DFT results

Within r²SCAN+rVV10, CsSrSb (P4/nmm) is found to have a density ρ of 4.02 g/cm3, a signed distance to the hull of all other phases (positive above) of -48 meV atom⁻¹ and a cohesion energy of 2.84 eV atom⁻¹.